Calculated properties

We ran HSE on Sr₂CdO₃ (Imm2, No. 44) and found that its calculated electronic band gap is 2.8 eV.

When WV₃C₄ (Pmm2, No. 25) (in the WMo₃C₄ lattice) is calculated with HSE, the calculated electronic band gap is 0.0 eV.